Computed values

* YHfIr2Al (space group I-4m2, #119), lattice fixed to that of YTiIr2Al: HSE06 hybrid DFT calculated bandgap 0.00 eV
* InAl5N4Sb2 (space group R3), on the lattice of InAl5N4As2: HSE06 hybrid DFT calculated bandgap 0.56 eV
* ordered GeS1.25Se0.75 (space group Pm, #6), lattice fixed to that of Pt4S5Se3: r2SCAN+D3(BJ) calculated bandgap 0.00 eV
* TiAg3Se4 (space group P-43m, #215): DFT-LDA calculated bandgap 0.00 eV
* TaNbCuNi (space group P4mm): HISS+SOC calculated bandgap 0.00 eV
* Ti3SnN2 (space group P6_3/mmc, #194): HSE06 hybrid DFT calculated bandgap 0.00 eV
* Cs2GeP2 (space group Ibam), -2.4% biaxial strain in the (100) plane: r2SCAN+SOC calculated bandgap 1.42 eV
* half-Heusler TiPtGe (space group F-43m): DSH+SOC calculated bandgap 1.33 eV
* SiGe (space group R-3m): WC calculated bandgap 0.34 eV; vs experiment: Si0.5Ge0.5 (alloy, amorphous): optical gap = 1.43 eV (film, hydrogenated a-Si,Ge:H, about 50 at.% Ge, magnetron sputtered, Tauc plot)
* NbNi3 (space group Pm-3n): HSE06 hybrid DFT calculated bandgap 0.00 eV
* V3CrW2 (space group Amm2, #38): WC calculated bandgap 0.00 eV
* In2Mg (space group I4/mcm, #140): HSEsol calculated bandgap 0.00 eV
* TiZrS3Se (space group Cm, #8), lattice fixed to that of HfZrS3Se: HSE06+D3(BJ) calculated bandgap 1.02 eV
* Ag2Al2SSe3 (space group C2), +3.6% uniaxial strain along [100]: HSE12 calculated bandgap 2.77 eV
* HfNb2TaN4 (space group P3m1, #156): HSE12+SOC calculated bandgap 0.00 eV
* AgSeO3 (space group P2_1/m, #11), (001)-plane biaxial strain: +4.5%: HISS calculated bandgap 3.12 eV
* Zr2Pt2GeSn (space group R3m, #160): B1WC calculated bandgap 1.67 eV
* zinc-blende gallium mononitride (space group F-43m, #216), uniaxially strained by +2.25% along [111]: WC calculated bandgap 1.49 eV; vs experiment: unstrained GaN (zincblende, F-43m): band gap = 3.23 eV (direct, modulated photoreflectance)
* SrCuPb (space group I4_1md, #109), lattice fixed to that of SrCuGe: DFT (PBEsol) calculated bandgap 0.00 eV
* tolovkite (IrSbS): GW (G0W0@r2SCAN) calculated bandgap 1.81 eV
* hexagonal titanium diboride, +2.4% biaxial strain parallel to (10-10), zero out-of-plane strain: HSE06 hybrid DFT calculated bandgap 0.00 eV; vs experiment: unstrained TiB2 (P6/mmm): band gap = 0 eV (a metal, no gap)
* silver thioaluminate (AgAlS2) (space group P3m1, #156), (11-20)-plane biaxial strain: -0.8%: HSE12 calculated bandgap 3.20 eV; vs experiment: unstrained AgAlS2 (chalcopyrite, I-42d): band gap = 3.13 eV
* ordered Mg0.25Cd0.75Te (space group P-4m2, #115), lattice fixed to that of MgZn3Te4: HSEsol calculated bandgap 2.29 eV
* FrK4Br5 (space group Immm, #71): HSE06 hybrid DFT calculated bandgap 5.14 eV